Computed values

According to r2SCAN with HSE06 band edges, a Cl substitutional on O in X2-yttrium orthosilicate (space group C2/c, monoclinic) (Wyckoff site 8f, x = 0.09, y = 0.5, z = 0.14) has a transition level (+1/-1) above E<sub>v</sub> of 4.65 eV and a transition level (+1/-1) below E<sub>c</sub> of 1.86 eV. At the r²SCAN level, a neutral In vacancy in Sm<sub>11</sub>Ni<sub>4</sub>In<sub>9</sub> (space group Cmmm, orthorhombic) (site 8q at 0.15 0.07 0.5, In-rich) (remark: ends as Ni on In's site beside a vacancy of Ni) shows an unrelaxed formation energy E<sub>f</sub> of 2.37 eV and a ΔM<sub>tot</sub> (excluding 4f moments) of 0.0 μB. At the r²SCAN level, a C–Mg defect pair (C<sub>N</sub>–Mg<sub>B</sub>) in h-boron nitride (remark: C_N–Mg_B(-1) has rearranged away from the named sites; C_N–Mg_B(-2) has rearranged away from the named sites) shows a double acceptor level (-1/-2) above E<sub>v</sub> of 2.33 eV. According to r²SCAN, GdFeO3-type bismuth manganite has a mean atomic volume of 11.9 A^3/atom. At the r2SCAN+rVV10 level, the Bi<sub>3</sub>O<sub>2</sub>S<sub>3</sub> (1 1 6) surface (space group I4/mmm, tetragonal) (outermost layer Bi<sub>2</sub>S, subsurface Bi, from the bulk band edges) shows an electron affinity χ of 4.03 eV. At the r²SCAN level, the Zn<sub>3</sub>BeSe<sub>4</sub> (1 1 0) surface (space group P-43m, cubic) (outermost layer ZnBeSe<sub>2</sub>, subsurface Se and, on the other side, outermost layer Se, subsurface 2 Zn) shows a mean E<sub>surf</sub> of 0.44 J m⁻² and a directionally averaged mean tensile surface stress f of 0.4 N/m. At the r2SCAN with HSE06 band edges level, N on O's site in K3Cd2SbO6 (space group C2/m) (site 4i at 0.27 0 0.69) shows a donor level (+1/0) above E<sub>v</sub> of 1.16 eV, a donor ionization energy (+1/0) of 2.17 eV, an acceptor ionization energy (0/-1) of 2.10 eV and an acceptor level (0/-1) below E<sub>c</sub> of 1.22 eV. According to r2SCAN+rVV10 with HSE06 band edges, O on As's site in BaAs2 (space group Pc) (site 2a at 0.9 0.35 0.71, in the growth that favours it most) has a ΔH<sub>f</sub> (E<sub>F</sub> = E<sub>VBM</sub> + E<sub>g</sub>/2) of 1.36 eV.